DFT results

Within r2SCAN+U, a nickel orthosilicate(100) slab [#62] is found to have a valence band maximum below the vacuum level of 5.63 eV. an ordered Sn0.75Si0.25O2(10-11) slab [#154] was studied in r2SCAN, where its valence band maximum below the vacuum level equals 7.49 eV. Within r2SCAN, a Li3Zn3ScTi5O16(001) slab [#4] is found to have a valence band maximum below the vacuum level of 6.65 eV. Within r2SCAN, an ordered Ga1.5Al0.5O3(0001) slab [#148] is found to have a valence band maximum below the vacuum level of 6.90 eV. a scheelite-type gadolinium vanadate(001) slab was studied in r2SCAN, where its valence band maximum below the vacuum level equals 7.45 eV. a Th3AsN3(11-23) slab [#148] was studied in r2SCAN, where its valence band maximum below the vacuum level equals 4.08 eV. Within r2SCAN, the (0001) surface of BaBi2O6 [P-31m] is found to have a valence band maximum below the vacuum level of 5.19 eV. a monoclinic indium germanate(110) slab was studied in r2SCAN, where its valence band maximum below the vacuum level equals 7.73 eV. Within r2SCAN, a gallium oxide(210) slab [#60] is found to have a valence band maximum below the vacuum level of 7.72 eV. a hafnium carbodiimide(001) slab [#60] was studied in r2SCAN, where its valence band maximum below the vacuum level equals 6.30 eV. Within r2SCAN, a CdAlSbS(11-20) slab [#160] is found to have a valence band maximum below the vacuum level of 5.27 eV. an ordered HgGeAs0.5P1.5(201) slab [#5] was studied in r2SCAN, where its valence band maximum below the vacuum level equals 5.11 eV.